Computed values

Within r²SCAN, PdMn3 in P6_3/mmc, hexagonal is found to have a stabilisation energy of non-collinear magnetic order with respect to the lowest-energy collinear order of 18.1 meV per magnetic atom, an energy gain of noncollinear order at fixed geometry of 18.7 meV per magnetic atom, a noncoplanar stabilization energy relative to the most stable coplanar or collinear spin configuration of 0.0 meV per magnetic atom, a stabilization energy of the most stable spin configuration found, collinear or not, relative to the trial's own configuration of 18.1 meV per magnetic atom, a spin-spin angle θ_ij of the nearest noncollinear pair of 120 ° and a net magnetization per magnetic atom after relaxation of the spin directions of 0.00 μ_B.

Co9Si in R-3m, rhombohedral was studied in r²SCAN, where its stabilisation energy of non-collinear magnetic order with respect to the lowest-energy collinear order equals 0.0 meV per magnetic atom, its energy gain of noncollinear order at fixed geometry equals 0.0 meV per magnetic atom, its noncoplanar stabilization energy relative to the most stable coplanar or collinear spin configuration equals 0.0 meV per magnetic atom, its stabilization energy of the most stable spin configuration found, collinear or not, relative to the trial's own configuration equals 0.0 meV per magnetic atom, its net magnetization per magnetic atom after relaxation of the spin directions equals 1.81 μ_B and its net magnetization after relaxing the spin orientations equals 1.74 T.

Within r2SCAN+U, Mo3Fe4O14 in P4_2/mnm, tetragonal is found to have a stabilisation energy of non-collinear magnetic order with respect to the lowest-energy collinear order of 4.6 meV per magnetic atom, an energy gain of noncollinear order at fixed geometry of 9.3 meV per magnetic atom, a noncoplanar stabilization energy relative to the most stable coplanar or collinear spin configuration of 0.0 meV per magnetic atom, a stabilization energy of the most stable spin configuration found, collinear or not, relative to the trial's own configuration of 4.6 meV per magnetic atom, a spin-spin angle θ_ij of the nearest noncollinear pair of 109 ° and a net magnetization per magnetic atom after relaxation of the spin directions of 0.96 μ_B.

Within r²SCAN, LaFe3O6 in Iba2 is found to have a stabilisation energy of non-collinear magnetic order with respect to the lowest-energy collinear order of 4.6 meV per magnetic atom, an energy gain of noncollinear order at fixed geometry of 4.6 meV per magnetic atom, a noncoplanar stabilization energy relative to the most stable coplanar or collinear spin configuration of 0.4 meV per magnetic atom, a stabilization energy of the most stable spin configuration found, collinear or not, relative to the trial's own configuration of 4.6 meV per magnetic atom, a spin-spin angle θ_ij of the nearest noncollinear pair of 165 ° and a net magnetization per magnetic atom after relaxation of the spin directions of 0.18 μ_B.